Computed values

Task: estimate the PBE0 result for tetragonal ScSbO4 in I-4.
Answer: theoretical band-gap energy 6.1 eV

Q: What does SCAN give for hexagonal Ru9Pt intermetallic in P-6m2 (at 1.5 GPa)?
A: The electronic density of states near the Fermi level (within about 0.2 eV) is 0.810 states/eV per atom.

Q: What does PET-OMat-S (machine-learned potential) give for monoclinic hafnium tungsten nitride (Hf2W2N5) in C2/m (+4.5% biaxial strain in the (001) plane)?
A: The strain energy is 60.22 meV/atom and the average of the two in-plane principal stresses (tension taken as positive) is 17.61 GPa.

Q: What does GGA-PBEsol give for cubic MgZn intermetallic in Pm-3m (remark: doubtful: it includes the strain energy of another functional's geometry)?
A: The total energy with respect to the P63/mmc structure is 15.02 meV/atom.

Task: estimate the PBEsol+SOC result for rock salt LaP in Fm-3m (+3% biaxial strain in the (001) plane, other dimensions held) (remark: doubtful).
Answer: electronic density of states near the Fermi level (within about 0.2 eV) 0.096 states/eV per atom

Task: estimate the GGA-PBE result for orthorhombic barium hafnium titanium oxide (Ba3HfTi2O9) in Amm2 (+1% uniaxial strain along [001]).
Answer: a-axis lattice constant 4.074 Å, cell length b 17.36 Å, c-axis lattice parameter 5.855 Å, density ρ 6.658 g/cc, average nearest-neighbor distance 2.133 Å and distance from hafnium to the closest atom in its first coordination shell 2.042 Å

Task: estimate the GGA-PBE result for tetragonal CrFePt3Ni3 intermetallic in P-4m2.
Answer: ΔHf -0.2 eV per atom

Task: estimate the GGA-PBEsol result for trigonal CdZnSSe in P3m1 (+3.6% uniaxial strain along [0001]).
Answer: mean strain normal to the load axis -1.076 %